Relaxed structures from a DFT study of Ge on Si's site next to interstitial Na in SiO2 (P3221)

They can include metastable forms and reference structures, such as a clean host or a free molecule. Learned potentials proposed many of the starting structures, and made any amorphous part.

A periodic cell (GeNaO96Si47, charge -1), relaxed in HSE06:
145
Lattice="-12.2981 4.2602 0 -2.4596 -12.7805 0 7.3788 4.2602 10.8321" pbc="T T T"
Si -8.548 -6.256 0.027
Si -8.621 2.241 0.008
Si -6.14 -10.6 0.116
Si -3.628 -6.16 0.117
O -11.426 2.839 0.084
O -11.967 -5.983 0.643
O -9.593 -1.75 0.614
O -4.721 -1.674 0.633
O -7.102 2.381 0.565
O -4.679 -10.324 0.725
O -7.108 -5.968 0.69
O -2.221 -5.833 0.849
O -7.171 -2.56 1.019
O -12.045 -2.504 1.045
O -2.152 -10.905 1.097
O -9.54 -6.748 1.197
O -4.661 -6.658 1.245
O -9.56 1.823 1.226
O -4.684 1.716 1.289
O -0.649 -2.518 1.388
Si -11.183 2.059 1.645
Si -8.575 -2.29 1.742
Si -3.568 -10.706 1.825
Si -11.007 -6.522 1.822
Si -1.088 -6.429 1.845
Si -6.186 1.99 1.82
Si -6.142 -6.515 1.862
Na -2.396 -3.435 2.302
O -6.649 -7.953 2.38
O -11.537 -7.901 2.44
O -9.116 -3.668 2.389
O -1.571 -7.795 2.522
Ge -4.872 -1.627 2.492
O -4.546 -3.524 2.585
O -11.145 0.68 2.636
O -6.727 0.685 2.57
O -1.475 0.737 2.596
O -3.079 -1.287 2.823
O 1.165 -0.989 2.771
O -3.489 -9.514 2.904
O -8.472 -1.223 2.941
O -6.155 3.185 2.9
O -10.951 -5.414 2.997
O -0.868 -5.283 2.956
O -6.156 -5.533 3.137
Si -10.103 4.234 3.515
Si -7.573 -8.568 3.553
Si -2.54 -8.452 3.629
Si -9.985 -4.278 3.603
Si -2.429 -0.069 3.604
Si -5.291 -4.308 3.748
Si 0.131 -4.206 3.672
Si -7.619 -0.075 3.673
O -3.531 0.95 4.244
O 1.387 1.17 4.244
O -8.438 -7.422 4.273
O -3.482 -7.322 4.265
O -10.883 -3.138 4.3
O -0.917 -3.135 4.3
O -8.597 1 4.354
O -6.292 -3.337 4.57
O -4.156 3.487 4.624
O -9.022 -4.908 4.73
O -9.231 3.508 4.672
O -1.635 -9.119 4.78
O -4.173 -4.868 4.787
O -1.52 -0.606 4.834
O 0.899 -4.914 4.899
O -6.771 -0.711 4.895
Si -3.656 2.131 5.332
Si -8.506 -6.276 5.397
Si -3.59 -6.215 5.427
Si -8.621 2.215 5.397
Si 1.32 2.264 5.417
Si 1.337 -6.332 5.509
Si -1.083 -2.016 5.455
Si -6.192 -2.061 5.553
O -7.051 -6.032 6.03
O -4.663 -1.811 6.014
O -2.217 2.407 6
O -7.14 2.541 5.964
O -2.136 -5.937 6.055
O 2.757 2.491 6.113
O -9.534 -1.902 6.222
O 0.32 -1.806 6.203
O -2.183 -2.529 6.515
O -4.706 1.726 6.494
O 0.278 1.788 6.549
O -4.573 -6.766 6.573
O 0.264 -6.829 6.606
O -7.061 6.038 6.561
O 2.788 -2.489 6.671
O -7.057 -2.421 6.867
Si -6.144 2.059 7.141
Si -6.033 -6.502 7.188
Si -1.184 -6.502 7.231
Si -3.631 -2.279 7.168
Si -1.191 1.99 7.17
Si 3.797 1.994 7.245
Si 1.345 -2.285 7.339
Si -8.544 -2.251 7.444
O -4.069 4.877 7.798
O -1.802 -7.845 7.852
O -4.121 -3.64 7.85
O -1.638 0.602 7.855
O 3.304 0.591 7.868
O -6.709 0.729 7.851
O 0.865 -3.669 8.003
O 3.3 -7.879 8.149
O -5.984 -5.35 8.3
O -3.544 -1.13 8.302
O -1.194 3.147 8.289
O -6.022 3.213 8.268
O -1.068 -5.387 8.384
O 3.898 3.089 8.421
O 3.751 -5.3 8.516
O 1.429 -1.159 8.484
Si -5.044 4.304 8.94
Si -5.042 -4.265 9.032
Si -2.606 -0.019 8.982
Si 2.352 0.033 9.049
Si -0.291 4.285 8.988
Si -0.137 -4.295 9.101
Si -7.532 0.082 9.073
Si 2.308 -8.591 9.211
O -3.54 1.135 9.602
O 1.39 1.2 9.57
O -5.883 5.516 9.589
O -5.944 -3.083 9.655
O -1.06 -3.137 9.726
O -1.253 5.381 9.658
O 1.309 -7.487 9.819
O 3.912 -3.049 9.837
O -4.027 -4.865 10.123
O -6.492 -0.563 10.119
O -4.162 3.627 10.105
O 0.638 3.64 10.124
O -1.713 -0.652 10.165
O 3.268 -0.539 10.249
O 0.726 -4.972 10.275
O 5.655 3.559 10.4
Si 6.712 2.386 10.733
Si -6.025 -1.952 10.791
Si -3.633 2.259 10.751
Si 1.266 2.294 10.756

A periodic cell (GeNaO96Si47, net moment 1 μB), relaxed in HSE06:
145
Lattice="-12.2981 4.2602 0 -2.4596 -12.7805 0 7.3788 4.2602 10.8321" pbc="T T T"
Si -6.046 -10.491 0.024
Ge -13.806 -6.694 0.072
Si -8.524 -6.325 0.054
Si -1.16 -1.971 0.054
O -2.215 -6.036 0.527
O -12.156 -6.084 0.608
O -7.093 2.575 0.634
O -4.612 -10.238 0.703
O -9.594 -1.786 0.701
O -4.675 -1.756 0.666
O -12.033 2.563 0.743
O -7.116 -6.144 0.792
O -12.096 -2.638 0.954
O -9.652 -6.756 1.102
O -7.123 -2.547 1.123
O -9.54 1.832 1.113
O -4.645 1.804 1.139
O -4.626 -6.726 1.239
O -2.21 -2.434 1.184
O -2.219 -10.909 1.75
Si -1.213 -6.57 1.676
Si -11.123 -6.542 1.742
Si -8.548 -2.301 1.822
Si -3.674 -2.266 1.825
Si -10.969 2.009 1.82
Si -6.101 2.032 1.784
Si -6.067 -6.57 1.932
Si -3.771 -10.68 2.018
O -11.555 -7.933 2.442
O -1.801 -7.9 2.351
O -4.168 -3.678 2.423
O -11.422 0.561 2.364
O -6.626 0.642 2.407
O -9.077 -3.681 2.45
O -2 0.74 2.522
O -6.515 -7.957 2.613
O -1.031 -5.429 2.802
O -10.989 -5.429 2.911
O -8.411 -1.19 2.979
O -3.65 -1.206 3.044
O -6.018 3.118 2.972
O -3.822 -9.514 3.14
O -6.008 -5.426 3.068
O 1.415 -1.217 3.053
Si -0.108 -4.305 3.488
Si -2.659 -8.485 3.587
Si -10.048 -4.316 3.575
Si -5.058 -4.261 3.639
Si -7.492 -0.021 3.597
Si -7.539 -8.577 3.696
Si -2.753 -0.037 3.692
Si -9.949 4.216 3.65
O -1.012 -3.114 4.084
O -11.005 -3.175 4.188
O -8.474 -7.417 4.3
O -3.446 -7.276 4.287
O -5.973 -3.103 4.275
O -8.461 1.074 4.268
O 1.436 1.059 4.371
O -3.707 0.978 4.493
O -1.62 -9.155 4.625
O -9.125 -4.925 4.749
O 0.747 -4.934 4.698
O -6.505 -0.599 4.739
O -1.647 -0.64 4.699
O -4.095 -4.817 4.807
O -8.947 3.594 4.761
O -4.256 3.52 4.9
Si 1.261 -6.315 5.344
Si -1.074 -2.025 5.27
Si -8.553 -6.266 5.425
Si -6.038 -1.98 5.427
Si -8.513 2.196 5.422
Si 1.361 2.308 5.377
Si -3.588 -6.199 5.459
Si -3.698 2.172 5.571
O -9.56 -1.846 5.935
O -7.095 -5.984 6.045
O 0.358 -1.779 5.955
O 2.805 2.576 6.041
O -2.158 -5.956 6.147
O -4.6 -1.778 6.14
O -7.066 2.337 6.114
O -2.211 2.448 6.119
O -2.068 -2.573 6.404
O -4.639 -6.762 6.544
O 0.292 -6.777 6.545
O -7.102 -2.425 6.547
O 2.766 -2.513 6.585
O 0.342 1.942 6.566
O -7.068 6.034 6.618
O -4.63 1.711 6.813
Si -3.463 -2.344 7.141
Si -8.578 -2.237 7.148
Si -6.082 -6.478 7.2
Si -1.13 -6.517 7.248
Si 1.299 -2.241 7.182
Si 3.766 2.048 7.226
Si -1.104 2.076 7.223
Si -6.125 1.97 7.36
O -3.853 -3.782 7.742
O 0.756 -3.599 7.847
O -1.656 -7.904 7.875
O -9.038 -3.604 7.863
O -1.434 0.635 7.866
O 3.223 0.672 7.864
O -4.175 4.948 7.875
O 3.657 -5.296 8.221
O -6.595 0.636 8.159
O -5.943 -5.331 8.317
O -3.242 -1.204 8.299
O 1.337 -1.083 8.306
O -1.002 -5.442 8.437
O -6.095 3.204 8.394
O -1.117 3.183 8.394
O 3.84 3.163 8.39
Si -4.948 -4.184 8.872
Si 2.337 -8.491 9.029
Si -0.102 -4.259 9.04
Si -2.331 -0.045 8.985
Si 2.261 0.042 8.995
Si -5.075 4.277 9.028
Si -0.159 4.31 9.038
Si 4.532 -4.295 9.115
O -5.711 -2.815 9.179
Na -5 -0.54 9.486
O -3.379 1.024 9.637
O 1.336 1.198 9.625
O -1.069 5.492 9.638
O 1.423 -7.353 9.701
O -1.063 -3.156 9.706
O 3.603 -3.101 9.662
O -5.953 5.381 9.787
O -4.087 3.536 10.068
O -4.166 -4.792 10.159
O 0.867 -4.842 10.186
O -1.482 -0.643 10.197
O 3.132 -0.601 10.192
O 5.738 3.642 10.166
O 0.729 3.669 10.224
O -7.011 -0.778 10.313
Si 3.657 -1.984 10.828
Si -3.593 2.185 10.772
Si 1.261 2.273 10.826
Si -1.162 6.614 10.796

A periodic cell (GeNaO96Si47, charge +1), relaxed in HSE06:
145
Lattice="-12.2981 4.2602 0 -2.4596 -12.7805 0 7.3788 4.2602 10.8321" pbc="T T T"
Si -6.065 -10.529 0.001
Si -6.084 -2.001 0.002
Si -1.165 -2.009 0
Si -8.514 2.288 0.014
Si -8.456 -6.345 0.093
Si -3.677 -6.224 0.06
O -2.149 -6.034 0.533
O -4.605 -10.266 0.635
O -11.896 -5.906 0.571
O -9.546 -1.812 0.633
O -4.624 -1.783 0.64
O -11.996 2.499 0.608
O -7.059 2.516 0.656
O -7.019 -6.161 0.768
O -12.02 -2.595 1.052
O -2.191 -11.034 1.248
O -9.527 -6.826 1.192
O -7.08 -2.526 1.158
O -2.165 -2.474 1.178
O -9.523 1.805 1.172
O -4.6 1.773 1.176
O -4.544 -6.662 1.342
Si -1.161 -6.544 1.707
Si -3.666 -10.754 1.85
Si -10.992 -6.51 1.78
Si -8.528 -2.274 1.807
Si -3.629 -2.259 1.814
Si -11 2.004 1.773
Si -6.055 2.021 1.817
Si -6.019 -6.525 1.972
O -11.646 -7.865 2.346
O -1.723 -7.911 2.345
O -11.464 0.586 2.376
O -9.052 -3.641 2.47
O -4.143 -3.634 2.477
O -6.569 0.647 2.48
O -1.772 0.669 2.489
O -6.457 -7.914 2.653
O -1.053 -5.423 2.858
O 1.282 -1.132 2.93
O -3.583 -9.632 3
O -10.905 -5.43 2.968
O -8.429 -1.14 2.951
O -3.592 -1.142 2.979
O -5.977 3.155 2.958
O -6.033 -5.348 3.076
Si -0.125 -4.285 3.518
Si -10.092 4.298 3.531
Si -2.605 -8.485 3.57
Si -9.994 -4.272 3.617
Si -7.518 0.009 3.614
Si -2.672 -0.003 3.64
Si -7.521 -8.533 3.697
Si -5.042 -4.229 3.676
O -1.04 -3.104 4.115
O -3.511 -7.334 4.223
O -10.963 -3.144 4.231
O -8.489 1.138 4.233
O 1.299 1.18 4.204
O -8.468 -7.373 4.281
O -5.908 -3.065 4.375
O -3.63 1.078 4.355
O -1.621 -9.077 4.702
O 0.754 -4.903 4.719
O -9.144 3.67 4.669
O -9.07 -4.872 4.792
O -4.093 -4.857 4.815
O -6.587 -0.584 4.805
O -1.708 -0.641 4.764
O -4.249 3.568 4.918
Si -1.147 -2.042 5.315
Si -8.621 2.31 5.326
Si -8.548 -6.251 5.437
Si -3.601 -6.263 5.422
Si 1.274 -6.275 5.378
Si 1.294 2.307 5.359
Si -6.072 -1.941 5.503
Si -3.739 2.175 5.526
O -7.165 2.66 5.938
O -9.557 -1.774 6
O 0.259 -1.779 6.04
O 2.749 2.47 6.023
O -7.092 -6.005 6.079
O -2.162 -6.037 6.093
O -2.322 2.379 6.241
O -4.672 -1.649 6.305
O -2.183 -2.653 6.395
O -4.636 -6.812 6.531
O 2.728 -2.445 6.531
O 0.255 1.867 6.503
O 0.302 -6.755 6.57
O -7.109 -2.404 6.646
O -4.825 1.659 6.642
O -7.092 6.028 6.594
Si -6.075 -6.553 7.201
Si -1.143 -6.522 7.238
Si -3.512 -2.361 7.212
Si -8.611 -2.25 7.209
Si 1.277 -2.24 7.201
Si 3.737 1.998 7.208
Si -6.295 2.136 7.159
Si -1.139 2.014 7.268
O 3.204 -7.902 7.844
O -6.966 0.803 7.809
O -4.165 4.857 7.84
O -1.646 -7.899 7.9
O -4.072 -3.712 7.852
O 0.798 -3.627 7.859
O 3.23 0.618 7.868
O -1.443 0.587 7.963
Na -5.023 -0.1 8.245
O -6.124 3.196 8.339
O -5.952 -5.464 8.381
O -1.064 -5.392 8.386
O 3.65 -5.388 8.382
O -3.21 -1.277 8.398
O 1.341 -1.118 8.357
O -1.08 3.147 8.408
O 3.786 3.126 8.361
Si 2.283 -8.537 9.01
Si -5.041 -4.304 9.005
Si -0.116 -4.264 9.026
Si 4.507 -4.196 9.01
Si 2.276 0.015 9.019
Si -5.091 4.243 9.003
Si -2.339 -0.087 9.098
Si -0.137 4.282 9.055
O -6.023 -3.133 9.527
O -3.441 0.985 9.64
O 1.347 1.17 9.644
O 1.373 -7.398 9.687
O -1.038 -3.126 9.698
O -5.992 5.355 9.718
O -1.071 5.436 9.679
O 3.596 -3.149 9.789
O -6.605 -0.514 9.975
O -4.133 3.491 10.058
O 5.695 3.608 10.144
O 0.815 -4.888 10.18
O -4.127 -4.848 10.211
O 3.172 -0.612 10.21
O 0.769 3.655 10.231
O -1.495 -0.643 10.325
Ge -6.101 -1.973 10.803
Si -3.588 2.164 10.774

A periodic cell (GeNaO96Si47, charge +1), relaxed in HSE06:
145
Lattice="-12.2981 4.2602 0 -2.4596 -12.7805 0 7.3788 4.2602 10.8321" pbc="T T T"
Si -8.483 -6.3 0.001
Si -1.161 -1.964 0.036
Si -8.552 2.243 0.015
Ge -13.67 -6.488 0.053
O -2.184 -6.049 0.521
O -12.066 -6.012 0.555
O -4.64 -1.79 0.641
O -4.618 -10.305 0.652
O -7.076 -6.122 0.738
O -7.098 2.481 0.657
O -12.011 2.55 0.691
O -9.537 -1.599 0.808
O -12.038 -2.543 0.879
O -9.602 -6.757 1.061
O -7.101 -2.524 1.144
O -4.628 1.756 1.14
O -4.6 -6.712 1.24
O -2.178 -2.462 1.188
O -9.558 1.737 1.166
O -2.277 -11.298 1.382
Si -11.04 -6.533 1.727
Si -1.15 -6.533 1.66
Si -3.652 -2.285 1.815
Si -10.999 2.009 1.825
Si -6.076 1.986 1.8
Si -3.737 -10.815 1.901
Si -6.055 -6.544 1.908
Si -8.504 -2.248 1.874
O -1.637 -7.94 2.277
O -11.562 -7.91 2.366
O -4.147 -3.688 2.434
O -9.085 -3.642 2.427
O 0.76 -3.632 2.442
O -6.57 0.603 2.46
O -6.505 -7.937 2.577
O -1.927 0.669 2.553
O -1.032 -5.445 2.834
O -10.958 -5.413 2.876
O -5.994 3.112 2.949
O -3.544 -9.631 2.97
O -6.029 -5.393 3.038
O -3.657 -1.209 3.019
O 1.401 -1.167 3.013
O -8.358 -1.204 3.084
Si -2.532 -8.498 3.507
Si -10.027 -4.294 3.565
Si -5.056 -4.258 3.642
Si -0.169 -4.297 3.574
Si -9.951 4.253 3.599
Si -7.525 -8.567 3.659
Si -2.761 -0.066 3.706
Si -7.459 -0.002 3.66
O -3.406 -7.31 4.136
O -11.003 -3.177 4.185
O -8.48 -7.419 4.257
O -1.138 -3.21 4.265
O -5.933 -3.081 4.304
O -8.414 1.136 4.276
O 1.441 1.141 4.259
O -3.706 1.004 4.442
O -1.544 -9.095 4.628
O -9.108 -4.925 4.728
O 0.758 -4.938 4.722
O -8.962 3.651 4.727
O -4.114 -4.879 4.795
O -1.728 -0.698 4.765
O -6.512 -0.57 4.837
O -4.22 3.546 4.858
Si 1.394 2.328 5.346
Si -8.544 -6.278 5.394
Si -3.581 -6.286 5.364
Si 1.269 -6.325 5.352
Si -1.171 -2.062 5.403
Si -8.512 2.267 5.416
Si -6.031 -1.97 5.467
Si -3.688 2.188 5.531
O -9.543 -1.876 5.935
O -7.075 -6.006 5.995
O 0.297 -1.804 6.004
O 2.838 2.546 6.018
O -2.173 -6.03 6.094
O -2.198 2.441 6.083
O -7.085 2.46 6.145
O -4.604 -1.714 6.176
O -4.638 -6.913 6.41
O 0.297 -6.791 6.549
O 0.357 1.928 6.502
O -7.074 -2.461 6.598
O -2.134 -2.504 6.625
O 2.755 -2.467 6.556
O -7.046 6.014 6.595
O -4.639 1.739 6.763
Si -6.052 -6.58 7.102
Si -8.573 -2.282 7.149
Si -1.14 -6.531 7.224
Si 1.294 -2.25 7.19
Si 3.786 2.013 7.211
Si -1.084 2.054 7.175
Si -3.557 -2.196 7.296
Si -6.117 2.012 7.339
O 0.813 -3.636 7.848
O -1.418 0.602 7.804
O 3.221 0.642 7.84
O -4.199 4.872 7.78
O -1.653 -7.904 7.883
O -9.042 -3.641 7.863
O -4.08 -3.527 8.013
O -6.606 0.65 8.098
O 3.662 -5.336 8.23
O -5.846 -5.482 8.253
O 1.339 -1.109 8.331
O -1.042 -5.409 8.375
O -3.417 -1.001 8.415
O -1.08 3.139 8.368
O 3.85 3.115 8.385
O -6.028 3.139 8.487
Si 2.316 -8.517 9.023
Si -5.058 -4.321 9.009
Si -0.107 -4.267 9.009
Si 4.527 -4.274 9.036
Si 2.271 0.026 8.99
Si -2.317 0.056 8.996
Si -5.058 4.313 9.02
Si -0.144 4.273 9.033
O -6.199 -3.319 9.571
O 1.339 1.168 9.634
O -3.187 1.271 9.647
O 1.378 -7.372 9.652
O -1.042 -3.125 9.651
O 3.624 -3.12 9.674
O -5.967 5.439 9.708
O -1.091 5.413 9.66
Na -4.992 0.103 9.834
O -4.027 3.727 10.124
O -4.179 -4.891 10.229
O 0.818 -4.876 10.181
O -6.942 -0.739 10.238
O -1.486 -0.612 10.183
O 3.173 -0.605 10.174
O 0.759 3.647 10.213
O 5.702 3.666 10.202
Si 1.303 -6.269 10.822
Si 3.681 -1.979 10.827
Si 1.284 2.255 10.826
Si -3.48 2.388 10.803

A periodic cell (GeNaO96Si47, net moment 1 μB), relaxed in HSE06:
145
Lattice="-12.2981 4.2602 0 -2.4596 -12.7805 0 7.3788 4.2602 10.8321" pbc="T T T"
Si -6 -10.547 0.041
Si -3.643 -6.237 0.018
Si -6.085 -2 0.02
Si -1.173 -2.013 0.027
Si -8.524 2.309 0.026
Si -8.467 -6.348 0.087
Ge -13.654 -6.085 0.058
O -2.144 -6.013 0.562
O -11.928 -5.918 0.551
O -9.569 -1.806 0.626
O -11.988 2.434 0.602
O -4.543 -10.38 0.696
O -4.636 -1.784 0.685
O -7.057 2.53 0.656
O -7.029 -6.113 0.753
O -12.021 -2.604 1.07
O -9.536 -6.825 1.182
O -7.1 -2.531 1.154
O -2.169 -2.442 1.224
O -9.509 1.798 1.197
O -4.593 1.782 1.18
O -4.55 -6.714 1.262
O -2.139 -11.401 1.421
Si -1.162 -6.551 1.726
Si -11.03 -6.503 1.734
Si -8.55 -2.267 1.798
Si -10.994 1.992 1.784
Si -6.051 2.024 1.809
Si -3.584 -10.91 1.905
Si -6.01 -6.552 1.912
Si -3.641 -2.279 1.852
O -11.634 -7.868 2.345
O -1.747 -7.895 2.382
O -11.441 0.574 2.408
O -4.13 -3.688 2.464
O -9.061 -3.636 2.463
O -6.568 0.642 2.457
O -6.481 -7.948 2.551
O -1.856 0.596 2.569
O -1.038 -5.428 2.877
O -8.442 -1.125 2.936
O 1.259 -1.14 2.93
O -3.528 -9.719 3.017
O -10.904 -5.443 2.957
O -5.977 3.138 2.973
O -5.991 -5.423 3.065
O -3.65 -1.215 3.068
Si -0.108 -4.298 3.541
Si -10.119 4.314 3.495
Si -2.607 -8.534 3.588
Si -9.998 -4.29 3.601
Si -7.501 0 3.603
Si -7.497 -8.534 3.656
Si -5.019 -4.292 3.667
Si -2.73 -0.065 3.72
O -1.028 -3.121 4.142
O -10.954 -3.157 4.231
O 1.289 1.171 4.231
O -8.409 -7.367 4.274
O -3.538 -7.415 4.284
O -8.432 1.135 4.264
O -5.905 -3.138 4.355
O -3.676 1.031 4.427
O -9.17 3.674 4.626
O -1.593 -9.079 4.721
O 0.766 -4.919 4.744
O -9.056 -4.88 4.772
O -4.066 -4.91 4.807
O -6.55 -0.639 4.75
O -4.153 3.596 4.841
O -1.772 -0.698 4.856
Si -8.598 2.354 5.303
Si 1.294 -6.298 5.388
Si -8.518 -6.246 5.428
Si -1.163 -2.093 5.368
Si 1.315 2.302 5.373
Si -3.601 -6.309 5.456
Si -6.051 -1.993 5.466
Si -3.703 2.215 5.512
O -7.147 2.815 5.866
O -9.539 -1.796 6.006
O 2.776 2.468 6.024
O -2.158 -6.071 6.121
O -7.076 -5.98 6.092
O 0.244 -1.807 6.083
O -4.64 -1.703 6.247
O -2.279 2.393 6.22
O -2.181 -2.753 6.438
O 2.749 -2.392 6.513
O 0.289 1.879 6.54
O -4.643 -6.795 6.588
O 0.317 -6.789 6.57
O -7.09 -2.43 6.612
O -4.812 1.8 6.635
O -7.066 6.025 6.581
Si -6.313 2.237 7.092
Si -3.522 -2.402 7.224
Si -8.571 -2.234 7.219
Si 1.31 -2.232 7.214
Si 3.769 2.007 7.207
Si -6.085 -6.513 7.25
Si -1.114 -6.534 7.257
Si -1.12 2.025 7.277
O -7.041 0.879 7.562
O -1.623 -7.899 7.938
O 3.241 -7.878 7.872
O -4.119 -3.707 7.903
O 0.876 -3.624 7.895
O 3.258 0.634 7.878
O -4.201 4.893 7.87
Na -4.99 -0.05 7.979
O -1.442 0.604 7.967
O 3.714 -5.34 8.347
O -3.208 -1.256 8.342
O -6.174 3.226 8.337
O -5.989 -5.43 8.429
O -0.986 -5.398 8.393
O 1.364 -1.096 8.359
O 3.827 3.142 8.351
O -1.076 3.164 8.414
Si -7.672 0.136 8.884
Si 2.315 -8.524 9.024
Si 2.302 0.028 9.027
Si -5.131 4.253 9.019
Si -0.04 -4.277 9.054
Si -5.117 -4.234 9.084
Si -2.361 -0.085 9.082
Si -0.135 4.292 9.078
O -6.066 -3.076 9.601
O -3.441 1.003 9.619
O 1.388 -7.402 9.704
O -0.99 -3.155 9.715
O 3.688 -3.105 9.699
O -6.352 -0.324 9.656
O 1.374 1.185 9.653
O -6.048 5.342 9.749
O -1.069 5.445 9.697
O -4.176 3.482 10.063
O 0.9 -4.897 10.208
O -4.158 -4.841 10.238
O 3.193 -0.599 10.217
O 5.703 3.602 10.164
O -1.513 -0.66 10.296
O 0.766 3.657 10.255
Si -3.615 2.152 10.769

A periodic cell (GeNaO96Si47, net moment 1 μB), relaxed in HSE06:
145
Lattice="-12.2981 4.2602 0 -2.4596 -12.7805 0 7.3788 4.2602 10.8321" pbc="T T T"
Si -8.557 -6.255 0.009
Si -8.62 2.248 0.03
Si -6.106 -10.558 0.082
Si -3.628 -6.17 0.13
O -11.421 2.78 0.09
O -11.972 -5.983 0.642
O -9.57 -1.773 0.61
O -4.757 -1.6 0.591
O -7.09 2.347 0.576
O -4.653 -10.266 0.704
O -7.11 -5.979 0.666
O -2.233 -5.83 0.886
O -12.039 -2.497 1.043
O -2.153 -10.947 1.091
O -7.129 -2.5 1.092
O -9.542 -6.755 1.181
O -4.668 -6.682 1.25
O -4.639 1.724 1.255
O -9.54 1.848 1.269
O -0.699 -2.455 1.442
Si -11.179 2.066 1.662
Si -3.568 -10.712 1.806
Si -11.006 -6.522 1.814
Si -6.159 -6.541 1.839
Si -8.582 -2.279 1.769
Si -6.14 1.954 1.801
Si -1.081 -6.449 1.852
Ge -4.782 -1.72 2.347
O -6.683 -7.962 2.376
O -11.54 -7.896 2.439
O -9.084 -3.662 2.416
Na -2.351 -3.55 2.362
O -1.565 -7.822 2.511
O -6.595 0.567 2.508
O -1.558 0.72 2.533
O -4.583 -3.497 2.564
O -11.159 0.663 2.608
O 1.165 -0.991 2.795
O -3.462 -9.565 2.929
O -3.175 -1.269 2.881
O -6.134 3.108 2.928
O -10.94 -5.409 2.983
O -0.857 -5.311 2.977
O -8.477 -1.195 2.954
O -6.169 -5.523 3.097
Si -10.094 4.24 3.523
Si -7.589 -8.587 3.56
Si -2.522 -8.478 3.631
Si -9.98 -4.285 3.61
Si -7.566 -0.066 3.641
Si -2.455 -0.026 3.622
Si -5.314 -4.333 3.747
Si 0.145 -4.221 3.673
O -8.464 -7.445 4.274
O -3.475 -7.346 4.254
O -10.877 -3.14 4.299
O -0.909 -3.146 4.298
O -8.473 1.047 4.328
O -3.564 0.964 4.261
O 1.389 1.167 4.261
O -6.271 -3.32 4.551
O -4.149 3.508 4.639
O -9.024 -4.923 4.736
O -4.143 -4.882 4.712
O -9.205 3.522 4.672
O -1.61 -9.116 4.792
O -6.63 -0.737 4.779
O -1.531 -0.62 4.797
O 0.931 -4.908 4.894
Si -8.51 -6.294 5.399
Si -3.581 -6.229 5.403
Si -1.06 -2.014 5.444
Si -8.577 2.242 5.398
Si -3.658 2.155 5.353
Si 1.337 2.266 5.431
Si 1.344 -6.334 5.507
Si -6.151 -2.06 5.561
O -7.043 -6.037 6.009
O -2.134 -5.925 6.031
O -4.618 -1.843 6.001
O -2.197 2.399 5.976
O -7.119 2.582 6.007
O 2.776 2.483 6.124
O -9.524 -1.907 6.216
O 0.348 -1.772 6.17
O -4.577 -6.747 6.549
O -2.144 -2.518 6.523
O -4.691 1.747 6.523
O 0.263 -6.821 6.599
O 2.802 -2.512 6.631
O 0.293 1.805 6.572
O -7.043 6.03 6.584
O -7.043 -2.369 6.852
Si -6.034 -6.493 7.183
Si -1.188 -6.487 7.216
Si -3.593 -2.284 7.179
Si -1.186 1.999 7.166
Si -6.129 2.072 7.177
Si 1.364 -2.282 7.306
Si 3.814 2.001 7.261
Si -8.535 -2.238 7.44
O -1.829 -7.82 7.838
O -4.081 4.899 7.812
O -4.084 -3.645 7.857
O -1.63 0.614 7.856
O 3.317 0.609 7.908
O -6.699 0.725 7.852
O 0.854 -3.658 7.961
O 3.349 -7.883 8.135
O -5.968 -5.337 8.29
O -3.535 -1.122 8.296
O -6.006 3.204 8.322
O -1.227 3.171 8.271
O -1.073 -5.375 8.37
O 3.913 3.109 8.428
O 3.747 -5.291 8.513
O 1.46 -1.168 8.465
Si -5.02 -4.264 9.032
Si -2.603 -0.006 8.98
Si -5.035 4.316 8.97
Si -0.331 4.315 8.962
Si -0.141 -4.275 9.072
Si 2.359 0.02 9.061
Si -7.528 0.083 9.076
Si 2.343 -8.572 9.197
O -5.933 -3.085 9.644
O -3.541 1.149 9.593
O 1.375 1.175 9.599
O -5.902 5.501 9.633
O -1.069 -3.118 9.693
O -1.277 5.395 9.67
O 1.355 -7.449 9.789
O 3.925 -3.034 9.832
O -4.021 -4.859 10.143
O -6.506 -0.573 10.131
O 0.603 3.643 10.09
O -4.128 3.651 10.125
O -1.714 -0.634 10.17
O 0.731 -4.938 10.251
O 3.252 -0.537 10.288
O 5.665 3.573 10.403
Si -3.624 2.265 10.75
Si 1.202 2.307 10.72
Si -6.027 -1.964 10.79
Si 6.697 2.383 10.763
